Simulation summary

orthorhombic TiV2C2(011) in No. 71 / r2SCAN meta-GGA / work function φ: 3.44 eV